optB86b-vdW predicts that an antiparallel bilayer of GaSe in AbbA AccA stacking (stacking notation starts at the bottom, capitals mark anions) (remark: not checked against measurements; sensitive to the choice of valence shells) has an energy relative to AbbA BaaB stacking of 68.29 meV per unit cell and an interlayer distance between facing atomic planes of 3.867 Å.